| crystal | symmetry | system | method | result |
|---|---|---|---|---|
| Ga₅AlAs₆ | Cm | - | DFT (PBE) | computed band gap 0.4 eV |
| KLaTi₂O₆ | I-42m | under biaxial strain of +1.6% in the (001) plane | DFT (PBE) | strain energy 5.415 meV atom⁻¹; mean in-plane stress σ∥ (positive = tensile) 4.625 GPa |